Within r²SCAN, Si: silicon with 3 H added, structure 58434e is found to have an energy change from the start of -0.77 eV.
Al2O3: α-Al2O3 with 1 Al, 1 F and 2 N added, and 3 O removed, in charge state +2, structure 1a944a was studied in r²SCAN, where its energy change from the start equals -2.75 eV.